crystal  symmetry  case  method  remark  result
Ru  P63/mmc, #194  ordered alloy with tungsten at a site fraction x = 1/16 on the ruthenium sublattice, Ru15W (P-6m2), uncharged cell, stretched in the [0001] direction with all other strains free to relax  RPBE  -  true tensile stress at 1% strain 5.14 GPa; true tensile stress at 2.5% strain 12.3 GPa; true tensile stress at 5% strain 22.9 GPa; true tensile stress at 7.5% strain 31.8 GPa; true tensile stress at 10% strain 38.6 GPa; true tensile stress at 11.2% strain 40.9 GPa
NbN  Fm-3m  in uniaxial strain normal to (111), lateral lattice held  r2SCAN  in r2SCAN the structure is unstable, or nearly so, even before it's strained  true tensile stress at 1.2% strain 4.77 GPa; true tensile stress at 3% strain 11.5 GPa; true tensile stress at 6% strain 21.9 GPa; true tensile stress at 9% strain 30.5 GPa; true tensile stress at 12% strain 37.6 GPa; true tensile stress at 15% strain 43.0 GPa